First-principles data

Crystal; Symmetry; Method; R2SCAN gap with the coupling [eV]
Ba2SnTe3 (barium tin telluride); #15; r²SCAN with spin–orbit coupling; 1.88
Na2Sr(CO3)2; #148; r²SCAN with spin–orbit coupling; 4.91
PbAuF4 (lead gold fluoride); #2; r²SCAN with spin–orbit coupling; 1.59
C8H5FeNO2; P212121; r²SCAN with spin–orbit coupling; 3.52